DFT results

vdW-DF2 run on hauerite (manganese disulphide) finished: bulk modulus = 52 GPa; vs experimental value: bulk modulus 76 GPa (hauerite, static compression)